{"formula": "Al4 In2 N3 P3", "sg": "P1", "case": "Sn_In (site 1 of 2), 1 in 4", "xc": "HSE06 hybrid DFT", "ΔE_sub [eV]": 0.67}